Q: What does r2SCAN give for monoclinic AuS2Tl [C2/c]?
A: The V/N is 28 Å3/atom.

Q: What does r2SCANh give for hexagonal BaCuSb [P63/mmc]?
A: The ΔHf is -0.9 eV/atom.

Task: estimate the r2SCAN result for orthorhombic CsO4Pu [Pmmm].
Answer: ΔHf -2.3 eV/atom

Task: estimate the HSE06 result for AgScTe2 [P-3m1].
Answer: calculated Eg^dir 1.66 eV

Q: What does r2SCAN give for half-Heusler LiMgSb [F-43m]?
A: The ΔHf is -0.7 eV/atom.

Q: What does r2SCAN give for orthorhombic Be2HfMnNi2 [Cmmm]?
A: The V/N is 12 Å3/atom.

Task: estimate the r2SCAN result for SrTaO2N [Imma].
Answer: total magnetic moment per atom 0.0 μ_B/atom

In the lab, Ni3Sn2 (NiAs type, P63/mmc) shows a formation enthalpy of -157 kJ/mol (298 K).
Q: What does PBE give for orthorhombic Ni3Sn2?
A: The ΔHf is -0.3 eV/atom.

Q: What does r2SCAN give for trigonal CaMnSb2Zn [P-3m1]?
A: The total magnetic moment per atom is 0.0 μ_B/atom.

Q: What does r2SCAN+U give for monoclinic LiMo2O4 [P2/m]?
A: The ΔHf is -1.9 eV/atom.

Q: What does r2SCAN0 give for cubic Al3Cs2F12Li [P4332]?
A: The volumetric mass density is 4.07 g/cm^3 and the ΔE vs. competing phases is 9 meV per atom.

Task: estimate the r2SCAN+rVV10 result for hexagonal KLuTe2 [P63/mmc].
Answer: ΔHf -1.5 eV/atom